Simulation summary

Q: What does r2SCAN+U give for AgV4O10 in P1?
A: The elastic tensor component C45 is -2.4 GPa, the elastic tensor component C46 is -3.0 GPa and the elastic tensor component C56 is 0.5 GPa.